Q: What does r2SCAN meta-GGA give for LaHfNbIr2 (space group I-4m2)?
A: The shear elastic modulus is 46.3 GPa, the elastic modulus is 126 GPa, the Poisson's ratio σ is 0.36, the ρ is 12.1 g/cc, the modulus of hydrostatic compression is 148 GPa and the elastic anisotropy index Aᵁ is 0.44.